First-principles data

Within PBEsol, Pt substituting for Pd in Y2PdAs2 in P63mc (1 in 8) is found to have a substitutional energy of -0.08 eV.